[DFT (PBEsol)] ordered Zr₀.₅Ti₀.₅NiGe₂ (P4mm, #99), at 20 GPa: lowest optical phonon frequency at Γ (imaginary shown as negative) = 118.6 cm^-1
[DFT (PBEsol)] HfMg₂Zn₆ (P6/mmm, #191): lowest optical phonon frequency at Γ (imaginary shown as negative) = 77.34 cm^-1, phonon-limited basal-plane resistivity at 300 K = 26.43 uOhm cm, phonon resistivity ρph parallel to c at T = 300 K = 16.77 uOhm cm, λep = 0.711, electron mean free path (EMFP) at 300 K = 5.059 nm
[DFT (PBEsol)] ferroelectric LiO₃Ta (R3c, #161), at 15 GPa: lowest optical phonon frequency at Γ (imaginary shown as negative) = 152.9 cm^-1, average lattice thermal conductivity at 300 K = 10.58 W m-1 K-1, phonon thermal conductivity along the c-axis at 300 K = 12.95 W m-1 K-1, lattice thermal conductivity (κxx + κyy + κzz)/3 at 300 K with one isotope per element = 10.60 W m-1 K-1; vs experimental value: LiO3Ta (R3c) at ambient pressure: thermal conductivity = 4.2 W/(m K) (single crystal), thermal conductivity = 4.4 W/(m K) (298 K)
[HSE06+D3] CuAlTe2 (Pm), at 1 GPa (remark: doubtful): lowest optical phonon frequency at Γ (imaginary shown as negative) = 33.19 cm^-1
[r2SCAN meta-GGA] Ga₂N₅ScY₂ (R3m, #160), on the lattice of ScIn2Ga2N5: lowest optical phonon frequency at Γ (imaginary shown as negative) = -43.01 cm^-1
[DFT (PBEsol)] CuOSeY (P4/nmm, #129): lowest optical phonon frequency at Γ (imaginary shown as negative) = 62.65 cm^-1, mean clamped-ion dielectric constant = 8.154, direction-averaged n(0) = 2.856
[DFT (PBEsol)] AuNi₅Sn₆ (R3̄, #148), -0.75% biaxial strain in the (0001) plane: lowest optical phonon frequency at Γ (imaginary shown as negative) = 68.47 cm^-1
[HSE06 hybrid DFT] Al₄SbSn (P4/mmm, #123): lowest optical phonon frequency at Γ (imaginary shown as negative) = -35.85 cm^-1
[HSE06+D3(BJ)] AsF₆O₂P (P1̄, #2), at 4 GPa: lowest optical phonon frequency at Γ (imaginary shown as negative) = 54.96 cm^-1
[SevenNet-l3i5 (machine-learned potential)] Cu₂GaMg (P4/mmm, #123), +1.2% shear strain between [100] and [001] (remark: doubtful: it relaxed to a cell whose proportions differ from the given one's by over 8%): lowest optical phonon frequency at Γ (imaginary shown as negative) = 109.2 cm^-1
[r2SCAN meta-GGA] CuNb₄ (Fmmm, #69): lowest optical phonon frequency at Γ (imaginary shown as negative) = 71.37 cm^-1
[SevenNet-0+D3(BJ) (machine-learned potential)] InS (R3̄m, #166), +3% shear strain between [11-20] and [0001]: lowest optical phonon frequency at Γ (imaginary shown as negative) = 35.26 cm^-1
[HSE06 hybrid DFT] ordered ZrW₀.₅Mo₁.₅N₃ (P312, #149): lowest optical phonon frequency at Γ (imaginary shown as negative) = 107.0 cm^-1
[r2SCAN meta-GGA] In₃NP₂ (P6₃mc, #186): lowest optical phonon frequency at Γ (imaginary shown as negative) = 32.96 cm^-1
[BEEF-vdW] AsInS (P2₁/m, #11), +2.4% uniaxial strain along [100]: lowest optical phonon frequency at Γ (imaginary shown as negative) = 46.62 cm^-1
[MACE-MPA-0 (machine-learned potential)] La6LuScO2 (Fm-3m), +1% biaxial strain in the (001) plane: lowest optical phonon frequency at Γ (imaginary shown as negative) = -28.06 cm^-1